r2SCAN+rVV10 gives the (110) surface of V4W3Mn (P4/mmm) (6.4 Å film) a surface energy σ of 3.58 J/m².
DFT-HSE06 predicts that the (11-20) surface of Hf2InC (R3m) (8.2 Å film) (remark: doubtful: it includes the strain energy of another functional's geometry) has a surface energy σ of 2.34 J/m².
DFT (LDA) predicts that the (110) surface of Au4Ag5 (I4/mmm) (12.2 Å film) (remark: doubtful: it includes the strain energy of another functional's geometry) has a surface energy σ of 1.32 J/m².
DFT-r2SCAN gives a MgCuZn2Se4(100) slab (I-42m, No. 121) (5.6 Å thick layer) a surface energy σ of 1.02 J/m².
DFT-PBEsol gives a TiTaAlN(11-20) slab (P-6m2, No. 187) (7.5 Å thick layer) a surface energy σ of 2.54 J/m².
DFT-HSE06 predicts that a Sc4O5(001) slab (I4/m, No. 87) (8.6 Å thick layer) (remark: doubtful: it includes the strain energy of another functional's geometry) has a surface energy σ of 0.91 J/m².
DFT-PBEsol gives the (11-20) surface of HfTiNbN3 (P3m1) (6.2 Å film) a surface energy σ of 2.77 J/m².
r2SCAN+rVV10 predicts that a SrNiGa3(100) slab (I4mm, No. 107) (8.5 Å thick layer) has a surface energy σ of 1.17 J/m².
DFT-PBEsol gives a TiZn(101) slab (P4/mmm, No. 123) (4.5 Å thick layer) a surface energy σ of 1.91 J/m².
PET-OMAD-S (machine-learned potential) predicts that a CuAsSe(100) slab (Pnma, No. 62) (17.4 Å thick layer) has a surface energy σ of 0.37 J/m².
DFT-HSE06 predicts that a GaAl4AsSb4(100) slab (Imm2, No. 44) (4.3 Å thick layer) has a surface energy σ of 0.50 J/m².
DFT (LDA) predicts that the (100) surface of Sr2AgAl (P21/m) (11.9 Å film) (remark: doubtful: it includes the strain energy of another functional's geometry) has a surface energy σ of 0.70 J/m².
DFT-HSE06 gives a Fe6Co2N(101) slab (I4/mmm, No. 139) (4.1 Å thick layer) (remark: doubtful: it includes the strain energy of another functional's geometry) a surface energy σ of 2.11 J/m².
r2SCAN+D3(BJ)-ATM predicts that a ScAsSe(001) slab (Pnma, No. 62) (4.5 Å thick layer) has a surface energy σ of 0.55 J/m².
DFT-PBEsol predicts that a Nb2Rh3Zn(110) slab (P4/mmm, No. 123) (4.1 Å thick layer) has a surface energy σ of 2.33 J/m².
DFT (LDA) predicts that the (100) surface of Sc5SiTe4 (I4/m) (18.2 Å film) (remark: doubtful: it includes the strain energy of another functional's geometry) has a surface energy σ of 0.97 J/m².
DFT-r2SCAN gives a RbLaSe2(11-20) slab (R-3m, No. 166) (17.6 Å thick layer) a surface energy σ of 0.60 J/m².
DFT-PBEsol predicts that a BaCo2B2(101) slab (I4/mmm, No. 139) (13.7 Å thick layer) has a surface energy σ of 1.82 J/m².
MACE-MPA-0 (machine-learned potential) gives the (010) surface of TaCo6Al5 (Cmmm) (12.2 Å film) a surface energy σ of 1.84 J/m².
r2SCAN+SOC predicts that a MgZrN2(101) slab (I4_1/amd, No. 141) (8.0 Å thick layer) has a surface energy σ of 1.66 J/m².
DFT-r2SCAN gives the (001) face of Ni3P (trinickel phosphide) (Cmcm, No. 63) (6.6 Å thick layer) a surface energy σ of 2.11 J/m².
optPBE-vdW predicts that a Co2Ni2Cu(10-10) slab (P-3m1, No. 164) (6.4 Å thick layer) (remark: doubtful: it includes the strain energy of another functional's geometry) has a surface energy σ of 2.46 J/m².
DFT-HSE06 gives the (001) surface of Sr3Au2Sn2 (C2/m) (22.7 Å film) (remark: doubtful: it includes the strain energy of another functional's geometry) a surface energy σ of 0.72 J/m².
HISS predicts that a SrYZn2Ga2(11-20) slab (P-3m1, No. 164) (8.9 Å thick layer) (remark: doubtful: it includes the strain energy of another functional's geometry) has a surface energy σ of 1.22 J/m².
DFT-HSE06 gives a Lu2BiO2(101) slab (I4/mmm, No. 139) (7.2 Å thick layer) (remark: doubtful: it includes the strain energy of another functional's geometry) a surface energy σ of 0.99 J/m².
DFT-r2SCAN predicts that a TaRh2Zn(100) slab (I4/mmm, No. 139) (8.1 Å thick layer) has a surface energy σ of 2.53 J/m².
DFT-r2SCAN gives a ZrMoN(110) slab (P4/nmm, No. 129) (9.0 Å thick layer) a surface energy σ of 2.09 J/m².
r2SCAN+SOC gives a Ti2Se(110) slab (C2/m, No. 12) (9.8 Å thick layer) (remark: doubtful: it includes the strain energy of another functional's geometry) a surface energy σ of 1.43 J/m².
r2SCAN+SOC gives the (010) surface of HfAs (Cmcm) (9.7 Å film) (remark: doubtful: it includes the strain energy of another functional's geometry) a surface energy σ of 1.18 J/m².
DFT-PBEsol gives the (110) surface of Sc2ZnGa (Fm-3m) (9.3 Å film) a surface energy σ of 1.46 J/m².
DFT-HSE06 predicts that a CaZn2Al2(110) slab (P4/nmm, No. 129) (8.3 Å thick layer) (remark: doubtful: it includes the strain energy of another functional's geometry) has a surface energy σ of 1.06 J/m².
PBEsol+D3(BJ) gives a MgGa2Al2(100) slab (I4/mmm, No. 139) (6.2 Å thick layer) (remark: doubtful: it includes the strain energy of another functional's geometry) a surface energy σ of 1.23 J/m².